| Crystal | Case | Theory | Remark | Arrhenius activation energy of the reaction from the adsorbed state (250 °C) [eV] | Log10 of the prefactor of the reaction from the adsorbed state in s⁻¹ (250 °C) | Log10 of the rate constant of the reaction from the adsorbed state in s⁻¹ (250 °C) | Log10 of the reverse rate constant in s⁻¹ (250 °C) | Log10 of the reaction probability per collision (250 °C) |
|---|---|---|---|---|---|---|---|---|
| amorphous HfO2 with 6.7 OH per nm² | reaction O-H* + Si2H6 → O-SiH2(SiH3)* + H2, 1.19 nm² cell, gas at 10 Pa | transition-state theory on r2SCAN+rVV10 | this method missed its lab check on sticking probabilities; one patch of a glass that a learned potential made | 0.67 | 10.7 | 4.3 | 4.0 | -6.1 |